Simulation summary

1. CSi9 (space group Imm2): PET-OMat-S (machine-learned potential) bulk modulus K 97 GPa